{"compound": "ZrWTi2O8", "space_group": "Pmmm", "method": "SevenNet-l3i5 (machine-learned potential)", "lowest Γ-point phonon frequency excluding acoustic modes (imaginary reported as negative) [cm^-1]": -257.2}